* amorphous InGaZnO4 of low density (5.53 g/cm³), 96 O atoms, defect-free, quenched sample 5: r2SCAN with semicore states (remark: such values missed their lab check; a learned potential made the glass) mean absolute ¹⁷O NQCC (C_Q) over all O nuclei 3.77 MHz, mean abs(C_Q) of ¹⁷O (50 sites, O–metal CN = 3) 4.79 MHz, mean abs(C_Q) of ¹⁷O (45 sites, O–metal CN = 4) 2.57 MHz